Calculated properties

* TaB$_{2}$ [P6/mmm, hexagonal], vanadium diffusion by exchange with a vacancy, Ta-site substitutional–vacancy pair, vacancy also on the Ta site: PBEsol on r²SCAN geometries μ(V) in the lowest-energy state 0 μ_B